At the PBEsol+D3 level, AsNO (P32) (on the lattice of PNO) shows a theoretical minimum direct band gap of 2.965 eV.